compound	symmetry	functional	bulk modulus [GPa]
Sc₄BBr₃Cl₂	#12	PBEsol	34